DFT results

| crystal | symmetry | case | functional | remark | result |
|---|---|---|---|---|---|
| wurtzite gallium mononitride | - | chromium at an interstitial site (Cr_i) | r²SCAN with HSE06 band edges | further charges may be stable | no. of unpaired e⁻ (charge +3) 3; no. of unpaired e⁻ (charge +2) 4; no. of unpaired e⁻ (charge +1) 5 |
| hexagonal intermetallic Y5Pt3 | #193 | (10-11)-oriented surface, top layer half a plane of Y, then Pt | r2SCAN meta-GGA | - | specific surface energy 1.15 J m-2 |
| orthorhombic silver tin selenide Ag2SnSe3 | #44 | tin-site antimony (SbSn) | r²SCAN+rVV10 with HSE06 band edges | - | no. of unpaired e⁻ (charge +1) 0.00; no. of unpaired e⁻ (charge 0) 1 |
| triclinic C9H9ClCuN5 | #2 | (111)-oriented surface, top layer H, then CHCl | r²SCAN+rVV10 | - | shift of the outer H atoms toward the vacuum, relative to the slab midplane 0.19 Å |
| orthorhombic trimagnesium diborate | #58 | oxygen interstitial (O_i) | r²SCAN with HSE06 band edges | - | no. of unpaired e⁻ (charge +1) 1; no. of unpaired e⁻ (charge 0) 0.00; no. of unpaired e⁻ (charge -2) 0.00 |
| corundum-type Mg4Ta2O9 | #165 | paired Mg-on-Ta and Ta-on-Mg antisites, charge: 0 | r2SCAN meta-GGA | - | antisite pair formation energy (nearby sites) 2.09 eV |
| Cu3Al | Pmmn | dilute Mg solute | r2SCAN meta-GGA | it replaces Al; with a chemical potential of -0.69 eV for the replaced atom | solution enthalpy referenced to the pure solute element -0.02 eV |
| LaV0.25Y0.75O3 | #14 | disordered solid solution | r²SCAN+U | - | formation enthalpy -3.68 eV atom⁻¹ |
| cubic intermetallic VW3 | #225 | - | r2SCAN meta-GGA | - | density of states at the Fermi level with spin-orbit coupling 0.38 per eV per atom; cohesive energy with SOC 6.94 eV atom⁻¹ |
| BiSb3Te3 | #166 | disordered solid solution | r²SCAN+rVV10 | - | formation enthalpy -0.11 eV atom⁻¹ |
| hexagonal intermetallic Zr6ZnBi2 | #189 | - | r2SCAN meta-GGA | - | density of states at the Fermi level with spin-orbit coupling 0.47 per eV per atom |
| FeRh2S4 | Fd-3m | (111) surface, ending in half a plane of Rh over S | r2SCAN meta-GGA | - | m_loc of the uppermost Fe sites 3.06 μ_B |
| Al0.5Pd0.5F3 | #167 | disordered solid solution | HSE06 hybrid DFT | - | calculated bandgap 2.06 eV |
| monoclinic At4 Na1 Y1 | #10 | - | HSE06 hybrid DFT | - | calculated electronic band gap of a single layer 2.82 eV |
| trigonal calcium manganese arsenide CaMn2As2 | #164 | (11-21)-oriented surface, top layer Mn, then As, from the bulk band edges | HSE06 hybrid DFT | - | electron affinity χ 3.58 eV |
| BaPuO3 | Pnma | (010) surface, ending in O over Pu and, on the other side, ending in BaO over O | r2SCAN meta-GGA | - | surface energy γ̄ (mean of top and bottom surfaces) 0.86 J m-2; mean tensile surface stress τ (in-plane average) 1.1 N/m |
| orthorhombic Cd1 O10 Pb6 Te1 | #20 | (001)-oriented surface, top layer Pb, then half a plane of O and O, from the bulk band edges | HSE06 hybrid DFT | - | electron affinity χ 2.75 eV |
| triclinic yttrium cobalt oxide Y5Co2O12 | #1 | (010)-oriented surface, top layer 2 Y, then 4 O | r²SCAN+U | - | mean of the two principal surface stresses (tension positive) 0.0 N/m |
| tetragonal silver tantalate | - | (101)-oriented surface, top layer O, then AgTaO, from the bulk band edges | r2SCAN meta-GGA | - | IP 6.39 eV |
| monoclinic lithium praseodymium oxide LiPrO2 | #14 | oxygen-site chlorine (ClO), site 4e at 0.07 0.63 0.8, in the growth that favours it most | r²SCAN with HSE06 band edges | further charges may be stable | formation energy at the VBM for charge state +1 -2.45 eV |
| half-Heusler ScNiBi | F-43m | (100) surface, ending in ScBi over Ni, from the bulk band edges | r2SCAN meta-GGA | - | electron affinity χ 3.32 eV |
| triclinic Ag2 As1 Cu1 O4 | #1 | hydrogen at an interstitial site (H_i) | r²SCAN with HSE06 band edges | - | (0/1+) CTL above the VBM 0.99 eV; (0/1+) CTL below the CBM 0.11 eV |
| orthorhombic intermetallic ZrCr2 | #63 | (001)-oriented surface, top layer half a plane of Cr, then Zr | r2SCAN meta-GGA | - | shift of the outer Cr atoms toward the vacuum, relative to the slab midplane -0.02 Å |
| NiSb2O6 | P42/mnm | (001) surface, ending in half a plane of NiO2 over SbO2 | r²SCAN+U | - | shift of the outer Ni atoms toward the vacuum, relative to the slab midplane 0.07 Å; shift of the outer O atoms toward the vacuum, relative to the slab midplane 0.11 Å |